Calculated properties

TaNbWAl in P4mm, m/n superlattice, m = 1, n = 1
functional: PET-MAD-S 1.6 (machine-learned potential)
θ_D from elastic constants: 325.6 K

SrPtSnSiGe in P4mm, m/n superlattice, m = 1, n = 1
functional: PBEsol
θ_D from elastic constants: 260.4 K